DFT results

compound & system & functional & remark & result \\
\hline
HF-induced Si–Si bond scission in the silicon model cluster Si(SiH3)2(OH)–SiH3 in the aqueous phase & 1 further explicit water, etchant at 1 mol/L, associative path & DLPNO-CCSD(T)/CBS//B3LYP-D4 plus ωB97M-V/SMD solvation & this method missed its lab check; no saddle was found, so a constrained structure stands in for it & free-energy change at 25 °C on going from the separated reactants to the second transition state (in which Si–Si breaks and H is transferred) 151.1 kJ/mol \\
aqueous-phase scission of the silicon–oxygen bond in Si(OSiH3)2(OCH3)-OSiH3 (a molecular model for SiO2) by HF & 3 additional explicit water molecules, 1 M etchant, associative mechanism & PBE0-D3(BJ)/SMD//B3LYP-D4 & this method missed its lab check; in ωB97M-V/SMD it lies below a neighboring minimum, so is no barrier from that side & relative Gibbs energy of TS2 (hydrogen transfer, 25 °C, separated reactants as zero) 49.5 kJ/mol; G_rel of the 3rd TS (Si-O bond-breaking step, T = 25 °C, zero at isolated reactants) 52.3 kJ/mol \\
reaction Si(OH)2F-OH + HF + H3O⁺ (Si–O cleavage, aq) & microsolvated by 3 additional H2O, c(preassociated etchant) = 1 mol/L, associative path & PBE0-D3(BJ)/SMD//B3LYP-D4 & this method missed its lab check; in ωB97M-V/SMD it lies below a neighboring minimum, so is no barrier from that side & relative Gibbs energy of TS2 (hydrogen transfer, 25 °C, separated reactants as zero) 27.4 kJ/mol \\
water attack on cluster-modeled GeO2 (Ge(OH)2F-OGe(OH)3) with Ge-O bond rupture in aqueous solution & in neat water with 3 additional explicit waters, associative route & LC-ωPBE-D3(BJ)/SMD//B3LYP-D4 & this method missed its lab check; in ωB97M-V/SMD it lies below a neighboring minimum, so is no barrier from that side & relative Gibbs energy of TS2 (hydrogen transfer, 25 °C, separated reactants as zero) 0.7 kJ/mol \\
the aqueous cleavage of the Si-H bond of SiH(SiH3)2-H (a cluster model of silicon) by NH3 & 3 further explicit waters, etchant at 1 mol/L, direct path with no adduct & ωB97M-V/C-PCM//B3LYP-D4 & this method missed its lab check; in ωB97M-V/SMD it lies below a neighboring minimum, so is no barrier from that side & relative Gibbs energy of TS2 (hydrogen transfer, 25 °C, separated reactants as zero) 160.3 kJ/mol \\
water attack on cluster-modeled SiO2 (Si(OH)2F-OSiH3) with Si-O bond rupture in aqueous solution & in neat water with 3 additional explicit waters, associative route & ωB97M-V/C-PCM//B3LYP-D4 & this method missed its lab check; in ωB97M-V/SMD it lies below a neighboring minimum, so is no barrier from that side & relative Gibbs energy of TS2 (hydrogen transfer, 25 °C, separated reactants as zero) 53.5 kJ/mol \\
aqueous cleavage of the Si-Si bond of Si(BH3⁻)(SiH3)(OH)-SiH3 (a cluster model of silicon with boron) by HF & 1 M etchant, +3 explicit H2O, direct reaction, no adduct formed & r²SCAN-D4/SMD//B3LYP-D4 & this method missed its lab check; in ωB97M-V/SMD it lies below a neighboring minimum, so is no barrier from that side & ΔG‡ of TS2 (2 H transfers) measured from the separated reactants at 25 °C 49.1 kJ/mol \\
the aqueous cleavage of the Si-Si bond of Si(OH)-Si at a corner of a ten-atom cage cut from silicon and capped with H, as on a (111) face (a cluster model of silicon) by HF & 3 further explicit waters, etchant at 1 mol/L, associative path & ωB97M-V/SMD//B3LYP-D4 & this method missed its lab check; no saddle was found, so a constrained structure stands in for it & Gibbs energy change from the separated reactants to transition state 2 (Si–Si bond scission) at 25 °C 86.8 kJ/mol \\
splitting of the silicon–nitrogen bond of Si(OH)2-NH in the Si(OH)2NH(SiH2NH)3 ring, a molecular model of silicon nitride, through H3O⁺-mediated acid hydrolysis in water & 3 additional explicit water molecules, 1 M etchant, associative mechanism & LC-ωPBE-D3(BJ)/SMD//B3LYP-D4 & this method missed its lab check; in ωB97M-V/SMD it lies below a neighboring minimum, so is no barrier from that side & relative Gibbs energy of TS2 (hydrogen transfer, 25 °C, separated reactants as zero) 35.0 kJ/mol; G_rel of the 3rd TS (Si-N bond-breaking step, T = 25 °C, zero at isolated reactants) 41.5 kJ/mol \\
hydrolysis of the Ge-Ge bond in GeH2(OH)-GeH3 (a cluster model of germanium) in aqueous solution & model with 3 extra explicit waters, reacting directly in pure water without forming an adduct & LC-ωPBE-D3(BJ)/SMD//B3LYP-D4 & this method missed its lab check; in ωB97M-V/SMD it lies below a neighboring minimum, so is no barrier from that side & relative Gibbs energy of TS2 (hydrogen transfer, 25 °C, separated reactants as zero) 136.2 kJ/mol \\
GeH(GeH3)2–OH + HCl reaction in water (Ge–O cleavage, cluster model of Ge) & microsolvated by 3 additional H2O, c(preassociated etchant) = 1 mol/L, associative path & LC-ωPBE-D3(BJ)/SMD//B3LYP-D4 & this method missed its lab check; no saddle was found, so a constrained structure stands in for it & ΔG(isolated reactants → transition state 2) for cleavage of the Ge–O bond at 25 °C -10.1 kJ/mol \\
peracetic acid oxidation of the Ge-H bond of the germanium model cluster Ge(GeH3)2F-H in water & 3 additional explicit water molecules, 1 M etchant, stepwise oxidation & ωB97M-V/SMD//B3LYP-D4 & this method missed its lab check; probably too high, as this functional overestimates saddles with a long O-O bond & Gibbs energy of the second transition state relative to the separated reactants (Ge-O forms, H-O forms, Ge-H breaks, Ge-O breaks and O-O breaks, 25 °C) 124.8 kJ/mol \\
the aqueous cleavage of the Si-F bond of Si(OSiH3)3-F (a cluster model of fluorinated SiO2) by water (helped by NH4⁺) & 3 further explicit waters, etchant at 1 mol/L, associative path & ωB97M-V/C-PCM//B3LYP-D4 & this method missed its lab check; in ωB97M-V/SMD it lies below a neighboring minimum, so is no barrier from that side & relative Gibbs energy of TS2 (hydrogen transfer, 25 °C, separated reactants as zero) 73.6 kJ/mol \\
HF2⁻-mediated In–O bond scission in the In2O3 model cluster In(OH)F(H2O)-OIn(OH)2(H2O) in water & 3 additional explicit H₂O, etchant at 1 mol L⁻¹, path starting with binding of the new group at the metal center & r²SCAN-D4/SMD//B3LYP-D4 & this method missed its lab check; in ωB97M-V/SMD it lies below a neighboring minimum, so is no barrier from that side; includes the metal's uptake of water; the metal may hold too few waters; forms with a further bridge, which can be much lower, were left out & ΔG(isolated reactants → transition state 2) for cleavage of the In–O bond at 25 °C -62.8 kJ/mol \\
aqueous oxidation of the Si-H bond of Si(SiH3)(NH2)(OH)-H (a cluster model of silicon with nitrogen) by HO2⁻ & 3 additional explicit water molecules, 1 M etchant, stepwise oxidation & ωB97M-V/SMD//B3LYP-D4 & this method missed its lab check; probably too high, as this functional overestimates saddles with a long O-O bond & second transition-state free energy at 25 °C for oxygen–hydrogen bond formation with hydrogen transfer and cleavage of the Si–H and O–O bonds, referenced to infinitely separated reactants 51.0 kJ/mol \\
rupture of the Si–O linkage of Si(OH)2F-OSi(OH)3 (a molecular model of SiO2) on attack by HF together with HCl in water & microsolvated by 3 additional H2O, c(preassociated etchant) = 1 mol/L, associative path & ωB97M-V/C-PCM//B3LYP-D4 & this method missed its lab check; in ωB97M-V/SMD it lies below a neighboring minimum, so is no barrier from that side & relative Gibbs energy of TS2 (hydrogen transfer, 25 °C, separated reactants as zero) 22.0 kJ/mol \\